{"formula": "amorphous InGaZnO4", "case": "O atom (bonded to 1 In and 3 Zn; 2.46 Å from the defect) at interstitial H (charge -1; as H on metal; nearest metals Zn at 1.6 Å, Ga at 1.7 Å, Zn at 3.0 Å, Zn at 3.2 Å and Ga at 3.3 Å)", "xc": "DFT-r2SCAN", "remark": "such values missed their lab check; a learned potential made the glass; usually not the lowest form at this charge", "C_Q(¹⁷O) [MHz]": 2.23, "quadrupolar asymmetry": 0.73}